At the rev-vdW-DF2 level, SiF2I adsorbed on the Co/Si-terminated CoSi2(110) surface (remark: some starts fell apart, so it may be short-lived) shows a shortest bond from adsorbate Si to surface Co of 2.21 Å, a shortest bond from adsorbate I to surface Co of 2.64 Å, a F-Si bond length within the adsorbate of 1.61 Å and a Si-I bond length within the adsorbate of 2.73 Å.

At the rev-vdW-DF2 level, SiCl2 adsorbed on Co/Si-terminated CoSi(100) precovered with 10.2 O per nm² (1.17 nm² cell) (remark: the surface itself rearranges; the layer rearranges into a lower form than its reference; the layer has a lower arrangement that the search missed; may include a further rebuilding of the surface) shows a shortest bond from adsorbate Si to surface Co of 2.21 Å, a shortest bond from adsorbate Si to surface Si of 2.66 Å and a longest Cl-Si bond length within the adsorbate of 2.10 Å.

At the rev-vdW-DF2 level, Si(CH3)2* on Co(0001) shows a shortest bond from adsorbate Si to surface Co of 2.29 Å, a C-H bond length within the adsorbate of 1.10 Å and a C-Si bond length within the adsorbate of 1.90 Å.